Mn2Fe2Co10NiPd (#139), (001)-plane biaxial strain: -2%; DFT-PBEsol; perpendicular strain ε⊥ along the (001) normal: 2.192 %
zircon (ZrSiO4), (001)-plane biaxial strain: -0.75%; DFT-PBEsol; perpendicular strain ε⊥ along the (001) normal: 0.505 %
NaLi2CuTiSe4 (#111), (001)-plane biaxial strain: -1%; DFT-PBE; perpendicular strain ε⊥ along the (001) normal: 0.623 %
Sr3HfTiO7 (#107), (001)-plane biaxial strain: +2.4%; DFT-r2SCAN; perpendicular strain ε⊥ along the (001) normal: -1.367 %